Simulation summary

GGA-PBEsol run on tetragonal NbTlNa2O4 (I-42m), -2% biaxial strain in the (001) plane (remark: without LO-TO splitting) finished: highest-frequency Γ mode without LO–TO splitting = 799 cm-1
r²SCAN run on monoclinic ordered Cd2Sn0.5Ge0.5O4 (C2/m), +1.5% biaxial strain in the (010) plane (remark: without LO-TO splitting) finished: highest-frequency Γ mode without LO–TO splitting = 626 cm-1
EAM (force field) run on D0a Cu3Ti, -1.5% uniaxial strain along [100], other dimensions held (remark: without LO-TO splitting) finished: highest-frequency Γ mode without LO–TO splitting = 300 cm-1
rev-vdW-DF2 run on hexagonal ZnIrLa (P-6m2) (remark: without LO-TO splitting) finished: highest-frequency Γ mode without LO–TO splitting = 201 cm-1
PET-OMAD-S (machine-learned potential) run on rhombohedral ordered SnS0.5Te0.5 (R-3m) (remark: without LO-TO splitting) finished: highest-frequency Γ mode without LO–TO splitting = 208 cm-1
PET-OMat-S (machine-learned potential) run on orthorhombic ordered KVBr2.5Cl0.5 (Amm2) (remark: not the ground state; without LO-TO splitting) finished: highest-frequency Γ mode without LO–TO splitting = 291 cm-1
GGA-PBEsol run on cubic Cu3Ru (Pm-3m) (remark: without LO-TO splitting) finished: highest-frequency Γ mode without LO–TO splitting = 251 cm-1
r²SCAN run on tetragonal ZnRh5 (P4/mmm), +2.4% biaxial strain in the (001) plane (remark: without LO-TO splitting) finished: highest-frequency Γ mode without LO–TO splitting = 232 cm-1
GGA-PBEsol run on tetragonal NiNbGe (P4/nmm) (remark: without LO-TO splitting) finished: highest-frequency Γ mode without LO–TO splitting = 302 cm-1
GGA-PBEsol run on rhombohedral ordered In0.2Ga0.8P0.4As0.6 (R3m), at 4 GPa (remark: without LO-TO splitting) finished: highest-frequency Γ mode without LO–TO splitting = 389 cm-1
PET-OMAD-S (machine-learned potential) run on tetragonal ordered RbLiSe0.5Te0.5 (P4mm) (remark: without LO-TO splitting) finished: highest-frequency Γ mode without LO–TO splitting = 330 cm-1
PET-MAD-S 1.6 (machine-learned potential) run on orthorhombic ZnIrSr2 (Amm2) (remark: without LO-TO splitting) finished: highest-frequency Γ mode without LO–TO splitting = 204 cm-1
PBEsol+D3(BJ) run on CsKTe (P42/mmc) (remark: without LO-TO splitting) finished: highest-frequency Γ mode without LO–TO splitting = 114 cm-1
HSE run on cubic Ga6Sr4O12Te (I-43m), on the lattice of Sr4Al6O12Te (remark: without LO-TO splitting) finished: highest-frequency Γ mode without LO–TO splitting = 879 cm-1
GGA-PBEsol run on hexagonal HfSe (P-6m2), on the lattice of TiSe (remark: without LO-TO splitting) finished: highest-frequency Γ mode without LO–TO splitting = 291 cm-1
r²SCAN run on triclinic Au2BaSiS3Se (P1) (remark: without LO-TO splitting) finished: highest-frequency Γ mode without LO–TO splitting = 501 cm-1
rigid-ion Morse (force field) run on tetragonal AlZn2LiO4 (I-42m) (remark: without LO-TO splitting) finished: highest-frequency Γ mode without LO–TO splitting = 732 cm-1
r²SCAN run on cubic CoRhFeSi (F-43m) (remark: without LO-TO splitting) finished: highest-frequency Γ mode without LO–TO splitting = 293 cm-1
GGA-PBEsol run on tetragonal ordered Ba0.8Ca0.2Te (I4/mmm), +0.8% biaxial strain in the (110) plane (remark: without LO-TO splitting) finished: highest-frequency Γ mode without LO–TO splitting = 160 cm-1
GGA-PBEsol run on tetragonal Ni2PtMn (P4/mmm) (remark: without LO-TO splitting) finished: highest-frequency Γ mode without LO–TO splitting = 266 cm-1
GGA-PBEsol run on rhombohedral Ga7P4Sb3 (R3m) (remark: without LO-TO splitting) finished: highest-frequency Γ mode without LO–TO splitting = 357 cm-1
r2SCAN+D3(BJ) run on rhombohedral Ti3S3Se2Te (R3) (remark: without LO-TO splitting) finished: highest-frequency Γ mode without LO–TO splitting = 362 cm-1
GFN1-xTB (tight binding) run on tetragonal PbSe2 (I4/mcm), -1.5% uniaxial strain along [100] (remark: without LO-TO splitting) finished: highest-frequency Γ mode without LO–TO splitting = 302 cm-1
PET-OMAD-S (machine-learned potential) run on hexagonal MoN (P6_3/mmc), -2.4% biaxial strain in the (10-10) plane (remark: without LO-TO splitting) finished: highest-frequency Γ mode without LO–TO splitting = 680 cm-1